When the point defect I$_{Se}$ (site 1 of 3) in Rb$_{2}$GeSe$_{3}$ [C2/m, #12] (5.56% I) is calculated with PBE (remark: doubtful), the net spin magnetisation per cell is 1 μB.
We ran r2SCAN+rVV10 on a neutral Se-on-Sb antisite (next to 4 Se and 2 Te) in Sb4Se3Te3 [Pm] (40-atom cell) (remark: doubtful) and found that its net spin magnetisation per cell is 0.307 μB and its largest local magnetic moment (spin contribution) is 0.071 μB.